{"formula": "cubic gallium(III) arsenide", "case": "interstitial Co (Co_i), charge state +1, S = 1, approximately Td symmetry", "xc": "HSE06 hybrid DFT", "net spin on all the As atoms [electrons]": 0.03, "net spin on all the Co atoms [electrons]": 1.90, "net spin on all the Ga atoms [electrons]": 0.07}